Computed values

At the DFT (PBEsol) level, rock-salt uranium(II) oxide shows a spin magnetic moment of U of 1.42 μB.
At the BLYP level, tetragonal triuranium silicide [I4/mcm] shows a spin magnetic moment of U of 0.00 μB.